First-principles data

rearranged form of fluorinated monoclinic HfO2(-111), with F, then modified (O replaced by 2 F: 1.5 per nm²), recoil ejection of HfF5 from the surface, kick along the outward normal to the group HfF5 as a whole with ligands that it shared with its neighbours, which has 2 Hf-O, 1 Hf-F and 5 F-Hf bonds to the surface and whose Hf lies 3.77 Å below the highest atom, 1.31 nm² cell at 0 K, one trajectory after a recoil of 13.84 eV, the departing fragment being the kicked atoms with any ligands that hung on them, less any that have broken away
functional: r²SCAN molecular dynamics
remark: may be off, as the trajectory didn't conserve energy well
E⊥ of the departing fragment at 16.65 fs: 11.93 eV
E⊥ of the departing fragment at 36.7 fs: 8.57 eV
E⊥ of the departing fragment at 59.79 fs: 5.52 eV
E⊥ of the departing fragment at 86.22 fs: 4.14 eV
E⊥ of the departing fragment at 116.65 fs: 3.15 eV
E⊥ of the departing fragment at 142.63 fs: 2.96 eV